Simulation summary

cesium niobium telluride (Cs₃NbTe₄) (space group Pnma), (210) facet by r²SCAN+rVV10 -> surface energy γ 0.25 J/m^2
β-Si3N4 (space group P63/m), (10-10) surface by DFT-r2SCAN (remark: may be polar) -> surface energy γ 2.83 J/m^2; vs measured: Si3N4 (phase not stated): mean surface energy 1.8 J/m² (powder, clean, not oxidised)
intermetallic Fe₁₄CoAl (space group Cmmm), (110) facet by DFT-r2SCAN -> surface energy γ 2.56 J/m^2
intermetallic CoGa (space group R3̄), (112̄0) facet by DFT-r2SCAN -> surface energy γ 1.74 J/m^2
Li₂MgTa₂Nb₂O₈ (space group P2/m), (001) facet by DFT-r2SCAN -> surface energy γ 1.13 J/m^2
orthorhombic perovskite SmFeO₃, (100) facet by r²SCAN+U -> surface energy γ 1.34 J/m^2
intermetallic Zr₃Ru₂CuIn₃ (space group P6̄2m), (213̄1) facet by DFT-r2SCAN -> surface energy γ 1.59 J/m^2
Ca₃MgAlCO₂N (space group R3m), (0001) facet by DFT-r2SCAN -> surface energy γ 1.08 J/m^2
Pb4Sn2SbAsO13 (space group C2), (10-1) surface by DFT-r2SCAN -> surface energy γ 0.90 J/m^2
Zn2BeS3 (space group P-4m2), (201) surface by DFT-r2SCAN -> surface energy γ 0.66 J/m^2
lithium strontium germanide (Li₂Sr₃Ge₃) (space group Cmcm), (001) facet by r²SCAN+rVV10 -> surface energy γ 0.81 J/m^2
BaCaPH (space group R3m), (10-11) surface by r²SCAN+rVV10 (remark: perhaps lowered by a distortion) -> surface energy γ 0.50 J/m^2
BeGeN2 (space group Pna21), (320) surface by r²SCAN+rVV10 (remark: may be polar) -> surface energy γ 2.60 J/m^2
OF (space group C2/c), (112̄) facet by r²SCAN+rVV10 -> surface energy γ 0.14 J/m^2
strontium bismuth oxide (Sr₃Bi₂O) (space group Pbam), (110) facet by r²SCAN+rVV10 -> surface energy γ 0.66 J/m^2
LaLuWB6 (space group Pbam), (041) surface by DFT-r2SCAN -> surface energy γ 2.11 J/m^2
tin tungsten oxide (Sn₃W₂O₉) (space group P2₁/c), (010) facet by DFT-r2SCAN -> surface energy γ 0.21 J/m^2
Te₃Se₃ (space group R3̄), (123̄2) facet by r²SCAN+rVV10 -> surface energy γ 0.26 J/m^2
palladium platinum sulfide (PdPtS₂) (space group P4₂/m), (120) facet by DFT-r2SCAN -> surface energy γ 0.96 J/m^2
sillenite-type Bi₁₂AlO₂₀, (100) facet by DFT-r2SCAN -> surface energy γ 0.49 J/m^2
intermetallic Sc₂HfAu₆ (space group I4/mmm), (112) facet by DFT-PBEsol -> surface energy γ 1.43 J/m^2
K6CdTl6Pb6 (space group R-3), (11-20) surface by DFT-r2SCAN (remark: may be polar) -> surface energy γ 0.25 J/m^2
Be₃AlPSe₃ (space group R3m), (112̄0) facet by DFT-r2SCAN -> surface energy γ 0.66 J/m^2
manganese niobium telluride (MnNbTe) (space group F4̄3m), (111) facet, NSP calculation by r²SCAN+rVV10 (remark: may be polar) -> surface energy γ 1.93 J/m^2
AgTiS2 (space group P63/mmc), (0001) surface by DFT-PBEsol -> surface energy γ 0.49 J/m^2
CsLiGa₂Se₂Cl₄ (space group P1), (12̄0) facet by DFT-r2SCAN (remark: perhaps lowered by a distortion) -> surface energy γ 0.20 J/m^2
GaAlTeO₆ (space group P4₂nm), (110) facet by DFT-r2SCAN -> surface energy γ 1.43 J/m^2
ZnPd3Se4 (space group P-43n), (100) surface by DFT-r2SCAN -> surface energy γ 0.81 J/m^2
Li2ZnAl2(CN2)5 (space group C222), (110) surface by DFT-r2SCAN -> surface energy γ 0.66 J/m^2
Th2As3S (space group Pmma), (001) surface by r²SCAN+rVV10 -> surface energy γ 0.80 J/m^2
Mo₂GeAs (space group P6̄m2), (213̄0) facet by DFT-r2SCAN -> surface energy γ 1.96 J/m^2
magnesium cadmium sulfide (MgCd₂S₃) (space group Cmc2₁), (310) facet by DFT-r2SCAN -> surface energy γ 0.49 J/m^2